reaction SiH3N(CH3)2* → N(CH3)2* + SiH3* on Ru/Si-terminated CsCl-type RuSi(110) precovered with 12.3 F per nm², cell cross-section 0.97 nm^2 by rev-vdW-DF2 (remark: this method missed its lab check on clean surfaces' barriers; the layer has a lower arrangement that the search missed; the surface itself rearranges; counts from the reactant's rearranged layer; the top may be too high, as its layer is in a higher form than the reactant's; may include a further rebuilding of the surface; only an estimate, as no saddle converged) -> transition-state energy referenced to the vapor-phase reactant 4.60 eV, transition-state destabilization relative to the clean surface, both energies referenced to the gas (positive = less stable) 5.60 eV
AlCl₃* + CuCl* → AlCl₄* + Cu* on Al/Cu-terminated η2-CuAl(001) (b < c < a setting) by RPBE//rev-vdW-DF2 (remark: this method puts whole depositions too far uphill) -> reaction energy relative to isolated adsorbed species, without coadsorbate interactions 0.76 eV
solution-phase equilibrium [Ru(C₃H₂O₄)₂(H₂O)₂]⁻ ⇄ [Ru(C₃H₂O₄)₂(OH)(H₂O)]²⁻ + H⁺ (solvent: water), ligand, in any protonation state: malonate by PBE0-D3(BJ)/SMD//B3LYP-D4 with no outer waters and a literature proton hydration energy (remark: the same calculation in ωB97M-V/SMD missed its lab check; the method's mean absolute error on like measurements is 4.1 log units) -> pKa (25 °C) 7.3
amorphous In-Ga-Zn oxide (In:Ga:Zn = 4:2:3), O atom (bonded to 3 In and 1 Zn; 2.56 Å from the defect) at an O vacancy with one H 3.5 Å away (charge -1; as H on metal; the missing O was bonded to 3 In and 1 Zn; the metals nearest to the vacant site are In at 1.9 Å, In at 2.2 Å, In at 2.2 Å, In at 2.4 Å and Zn at 2.9 Å) by r2SCAN (remark: not checked against measurements; a learned potential made the glass; it may ionize in a larger cell; metals trap two of the electrons, and in HSE06 such forms are almost never as stable as charge +1; without the cell's charged background, about 0.2 eV higher per unit of positive charge; with the core hole its sign may differ) -> initial-state chemical shift of the O 1s binding energy from its mean in the defect-free film 0.04 eV, O 1s binding energy shift without final-state effects, relative to the same atom in the absence of the defect 0.42 eV
a-In–Ga–Zn–O with cation ratio In:Ga:Zn = 3:1:1, O atom (bonded to 4 In at 2.14 to 2.37 Å), melt-quench model no. 6, without defects by LAK on r2SCAN geometries (remark: such values missed their lab check; a learned potential made the glass) -> NQCC C_Q for ¹⁷O -2.85 MHz
substitutional Ta on an Hf site near the amorphous HfO₂/amorphous SiO₂ interface, d = 0.1 Å from interface 2 into a-HfO₂, local coordination 7 × O by HSE06 (remark: one site in one model; includes a wider rearrangement of the stack; this method missed its lab check) -> +1/-1 CTL referenced to the VBM of amorphous HfO₂ 4.16 eV, E_CBM(a-HfO₂) − ε(+1/-1) 1.39 eV, +1/-1 CTL referenced to the VBM of amorphous SiO₂ 4.63 eV, E_CBM(a-SiO₂) − ε(+1/-1) 2.85 eV
a free-standing (10-11) film of 6 cation layers cut from hexagonal (P-3m1) La2O3, indexed on a 3.9 × 3.9 × 6.1 Å cell, 2×1 cell, with 3 H2O taken up on each face per 55 Å² cell by PBEsol on r2SCAN+rVV10 geometries (remark: not checked against measurements; sensitive to the arrangement of H) -> magnitude of the vacuum potential step across the slab 0.00 eV
InAl₃P₄ in P4̄3m, interstitial C (Cᵢ), ordered alloy by r2SCAN -> nearest-neighbour distance d_NN of C (neighbour: P), charge +2 1.76 angstrom, nearest-neighbour distance d_NN of C (neighbour: P), charge +1 1.79 angstrom, nearest-neighbour distance d_NN of C (neighbour: P), charge 0 1.77 angstrom, nearest-neighbour distance d_NN of C (neighbour: P), charge -1 1.77 angstrom
Si₂₈B₆P₄O₇₅ model of BPSG with three B and two P for every 14 Si, reaction P-O + HBr → P-Br + H-O of one molecule with one P-O bond, attack at P with 4 O nearest neighbors, breaking a typical 1.58 Å bond to O, which has 1 B and 1 P as neighbors and a bond angle of 140° by r2SCAN on r2SCAN+rVV10 geometries (remark: the same calculation in r2SCAN+rVV10 missed its lab check on reaction energies; the glass is a bond-switching model; other bonds change too) -> reaction energy ΔE referenced to the isolated molecule and the bare glass, negative if favorable 0.87 eV
γ-InSe (R3m) with As on 3.12% of the Se sites (5.3×10²⁰ cm⁻³), bulk layered crystal, periodic array of neutral dopants, site beside 3 In (in its layer's lower half, along z), at the undoped r2SCAN+rVV10 lattice, site symmetry 3m, no spin-orbit coupling by LAK on r2SCAN+rVV10 geometries (remark: not checked against measurements; another form is close in energy, and other methods may prefer it) -> Bloch spectral weight of the unfolded band at the Fermi level E_F 67 %, site-projected band weight on As (Fermi surface) 15 %, projected weight of the undoped band on the atom to be replaced, at the Fermi surface 2.2 %
hydroxylated (1̄11) surface of monoclinic HfO₂ with 2.3 terminal OH/nm² and 2.3 bridging OH/nm², band of the skeletal bend at CH bonded to two C and Hf (mixed with the bend of CH bonded to two C and Hf; skeletal bend at Hf bonded to 10 C, Cl and O; the higher in wavenumber of 2 such; 4 modes per cell) at the reacting site after the step O-H* + HfCp2Cl2 → O-Hf(C5H5)2Cl* + HCl, supercell cross-section 1.3 nm² by r2SCAN+rVV10 (remark: such values missed their lab check in r2SCAN+rVV10; the product may have lower forms) -> intensity-weighted ⟨ν̃_harm⟩ 860 cm^-1
Si–N bond cleavage by aqueous HF₂⁻ in the silicon nitride cluster model Si(OH)₃-NH₂, explicit solvation by 4 further H2O, 1 mol dm⁻³ etchant, by an associative mechanism by DLPNO-CCSD(T)/CBS//B3LYP-D4 plus ωB97M-V/SMD solvation (remark: this method missed its lab check; ωB97M-V's Si-N barriers are far below those from measured etch rates) -> Gibbs free energy of activation ΔG‡ at 25 °C for the greatest climb from the reactants or any previously reached minimum 31.8 kJ/mol, per-bond log10 TST rate (rate in s⁻¹) for 1 M etchant at T = 25 °C 7.2
perovskite CaTiO₃:Na,Nb (2 Na_Ca + 2 Nb_Ti per 8 f.u.), one SQS realization, zero-stress geometry, s.g. P1, a ≤ b ≤ c in pseudocubic notation by r2SCAN+rVV10 (remark: not checked against measurements; the perovskite cell's tilts and polarity may come from its cation order; includes local shifts around the defects) -> average polar displacement of Ti along a 0.004 angstrom, average Ti polar off-centering along b 0.036 angstrom, average c-axis polar displacement of titanium atoms 0.104 angstrom
corundum (aluminium oxide), Nb substitutional on Al (Nb_{Al}), total spin moment of 0 μB in the +2 charge state and 1 μB in the +1 charge state by HISS (remark: such values missed their lab check) -> PL band width W(0 K) for electron capture by the +2 state 0.78 eV, emission bandwidth at 0 K for hole capture by a center of charge +1 0.77 eV
a free-standing (001) film of 6 cation layers cut from polar orthorhombic (Pca21) Hf0.5Zr0.5O2, polar axis c, Hf and Zr in alternate planes, with 1 × (O replaced by N on the positive face and H⁺ added on the negative face) per 26 Å² cell by PBEsol on r2SCAN+rVV10 geometries (remark: not checked against measurements; sensitive to the arrangement of H) -> vacuum level on the side the polarization points toward minus that on the opposite side 1.27 eV
gaseous SbMe2(tBu), name: (tert-butyl)dimethylantimony by binary-encounter-Bethe (BEB) theory on G0W0 levels//ωB97X-D3(BJ) (remark: this method missed its lab check) -> maximum total electron ionization cross section σ_max 23.7 Å²
reaction Co(iPr-amd)2(g) + 12 HCOOH(g) → Co(s) + 4 HCN(g) + 24 CO(g) + 27 H2(g), iPr-amd: N,N'-diisopropylacetamidinate by optB88-vdW//rev-vdW-DF2 (remark: this method missed its lab check, putting depositions too far uphill) -> ΔE_rxn (electronic) 37.79 eV, Δ_rG at 200 °C, p_i = 1 bar for every gas 2.85 eV, Δ_rG at 300 °C, p_i = 1 bar for every gas -2.96 eV, Δ_rG at 400 °C, p_i = 1 bar for every gas -8.80 eV
gaseous RuCpMe(CO), name: carbonyl(cyclopentadienyl)(methyl)ruthenium by G0W0@ωB97X-D3(BJ)//ωB97X-D3(BJ) (remark: not checked against measurements) -> binding energy of occupied level 7 counted down from the HOMO, degenerate levels counted once 13.3 eV, binding energy of occupied level 8 counted down from the HOMO, degenerate levels counted once 13.6 eV, binding energy of occupied level 9 counted down from the HOMO, degenerate levels counted once 14.1 eV, binding energy of occupied level 10 counted down from the HOMO, degenerate levels counted once 14.5 eV, binding energy of occupied level 11 counted down from the HOMO, degenerate levels counted once 15.0 eV, binding energy of occupied level 12 counted down from the HOMO, degenerate levels counted once 15.0 eV
homogeneous gas reaction in which RuCl₂(CO)₂ oxidatively adds SiH₂Cl₂ to afford RuH(SiHCl₂)Cl₂(CO)₂ by r2SCAN-D4//ωB97X-D3(BJ) (remark: the same calculation in ωB97M-V missed its lab check on transition metals' reaction enthalpies; a species has a lower, rearranged form; a species has a lower isomer) -> 298 K reaction enthalpy -49.2 kJ/mol
a-In–Ga–Zn–O with cation ratio In:Ga:Zn = 1:1:2, Zn atom (bonded to 4 O; 3.24 Å from the defect) at an O vacancy with one H 2.1 Å away (charge -1; as H on metal; the missing O was bonded to 2 Ga and 1 Zn; the metals nearest to the vacant site are Ga at 1.4 Å, Ga at 1.4 Å, Zn at 2.1 Å, In at 3.1 Å and Zn at 3.1 Å) by r2SCAN (remark: such values missed their lab check; a learned potential made the glass; metals trap two of the electrons, and in HSE06 such forms are almost never as stable as charge +1) -> ⁶⁷Zn quadrupolar coupling constant C_Q -16.6 MHz, electric field gradient asymmetry parameter 0.83
amorphous gallium-zinc oxide (1:1 Ga:Zn), O atom (neighbours Ga at 1.79 Å (which has 4 O), Zn at 1.96 Å (4 O), Zn at 1.99 Å (4 O)), pristine structure from quench run 4, 1 eV line broadening, absolute energy scale set by the measured peak of ZnO by r2SCAN with a full core hole (remark: such values missed their lab check; a learned potential made the glass) -> E_onset (O K-edge, σ = 0.25 Mb) 531.99 eV, spectral centroid E_c of the oxygen K-edge absorption in the range 528 to 548 eV 538.57 eV, location of the 1st of 4 maxima in the O K-edge absorption cross-section 534.7 eV, O K-edge absorption peak energy (2nd of 4 peaks) 538.3 eV, O K-edge absorption peak energy (3rd of 4 peaks) 544.0 eV, O K-edge XANES peak energy (peak 4 of 4) 546.4 eV
h-BN-like bulk ZnO (layers kept flat) with 8.33% of the cations replaced by Li and 4.17% of the O atoms removed for charge compensation, zero stress, one Zn₄₄Li₄O₄₆ special quasirandom structure (SQS) by r2SCAN (remark: not checked against measurements) -> energy above the wurtzite phase 87.6 meV per formula unit
a-In–Ga–Zn–O with cation ratio In:Ga:Zn = 5:1:6, 16 non-hydroxyl O atoms (those within 4 Å of the defect) at two interstitial H from a split H2 (charge 0; as one H on metal and a hydroxyl; the metals nearest to either H are Zn at 1.7 Å, Zn at 1.8 Å, In at 2.7 Å, Zn at 2.7 Å and Zn at 2.7 Å) by r2SCAN (remark: not checked against measurements; a learned potential made the glass) -> average initial-state O 1s BE shift vs. the same atoms in the defect-free cell 0.01 eV
hydroxylated wurtzite ZnO(0001), with 5.6 bridging OH per nm², surface Zn atom (bonded to 3 O, and to O of the adsorbate; 1.3 Å below the adsorbate-free surface's top heavy atom) beside the adsorbed product of the step O-SnMe3* + H2O → O-SnMe2(OH)* + CH4 (earlier: SnMe4 binds at O-H and loses Me as CH4), coverage 0.92 per nm² by PBEsol ΔSCF on r2SCAN+rVV10 geometries (remark: its lab check passed, but had no case like this; the slab has an unscreened polarization field; the slab's own field lowers the top's lines by roughly 0.2 eV against the substrate's; its calibration, in a metal, may not carry over; the product may have lower forms) -> Zn 2p3/2 core-level binding energy (CLBE, from the surface's pre-adsorption vacuum level, aligned to one measured peak) 1024.13 eV
amorphous gallium-zinc oxide (5:1 Ga:Zn), O atom (bonded to 2 Ga and 1 Zn; 3.88 Å from the defect) at an O vacancy with one H 3.9 Å away (charge -1; as H on metal; the missing O was bonded to 2 Ga and 2 Zn; the metals nearest to the vacant site are Ga at 1.4 Å, Ga at 1.7 Å, Ga at 2.1 Å, Ga at 3.0 Å and Ga at 3.6 Å) by r2SCAN (remark: such values missed their lab check; a learned potential made the glass; metals trap two of the electrons; the sign means little, as η is near 1) -> NQCC C_Q for ¹⁷O -4.08 MHz, electric field gradient asymmetry parameter 0.97
diamond (carbon), B at a substitutional site paired with Al at a substitutional site (B_{C}–Al_{C}), charge 0, atom: C with 3 C at 1.50 to 1.52 Å and 1 Al at 1.78 Å, 1.8 Å from the defect by HSE06 ΔSCF on r2SCAN geometries (remark: such values missed their lab check; one k-point can split like atoms by about 0.3 eV) -> binding-energy shift of the C 1s photoemission peak from its position in the defect-free material -2.20 eV
reaction MoH2Cp2* → MoH2(cyclo[CCHCHCHCH])(Cp)* + H* on Mo(110) precovered with 10.3 CO per nm², cell cross-section 1.75 nm^2 by r2SCAN+rVV10//rev-vdW-DF2 (remark: the same calculation in rev-vdW-DF2 missed its lab check on clean surfaces' barriers; the barrier may be far too high, as the path may not begin at the reactant's lowest pose; any barrier to entering the layer is left out) -> transition-state energy referenced to the vapor-phase reactant -1.60 eV
ZrAl₃ (zirconium trialuminide) in I4/mmm, D0₂₃, [001] uniaxial tensile stress, other stress components relaxed to zero by r2SCAN -> length of the most stretched Al–Al bond at 12.5% tensile strain 3.201 angstrom
TaCl₅ adsorbed on Al-terminated Al₃Ta(110) precovered with 17.2 H per nm², cell cross-section 1.4 nm^2 by optB88-vdW//rev-vdW-DF2 (remark: the same calculation in rev-vdW-DF2 missed its lab check on clean surfaces; the surface itself rearranges; it may split as it lands; the search may have missed a lower arrangement of the layer; may include a further rebuilding of the surface; it binds differently on the clean surface) -> ΔE_ads relative to the clean surface (positive = weaker adsorption) 0.62 eV
diamond cubic Si in Fd-3m, Ba on Si's site, charge +1, 1 unpaired electron, Ba relaxed off the site, no free-carrier scattering by r2SCAN + T-matrix and Boltzmann transport (remark: this method missed its lab check on dopants that give free carriers; leaves out scattering by the defect's spin or reorientation; rough, as an atom is too loosely held to be harmonic) -> defect concentration n_d that lowers κ_L by 10% at 300 K 1.1e+18 cm⁻³, defect concentration n_d that lowers κ_L by 50% at 300 K 2e+19 cm⁻³
bare Ge(111), with adatoms and rest atoms (2×2), etch step ClF3(g) → ClF (near the surface, with no covalent bond to it) + 2 F (each on 1 Ge) (ClF3 breaking its Cl-F bond), supercell cross-section 1.66 nm² by r2SCAN+rVV10 (remark: its k-points omit Γ, so the gap may be too wide) -> highest occupied level of the slab relative to the vacuum level before reaction -4.79 eV, lowest unoccupied level of the slab relative to the vacuum level before reaction -4.20 eV
polar orthorhombic (Pca21) Hf0.5Zr0.5O2 with Sr on 3.12% of the cation sites and W on 3.12% of the cation sites, stress-free, one quasi-random Hf15Zr15SrWO64 cell, uniform polarization reversal with the polar and spacer layers swapping roles by r2SCAN+rVV10 -> average anion displacement during polarization switching, measured against the cations 0.566 angstrom, average effective charge carried by an anion during switching -1.96 e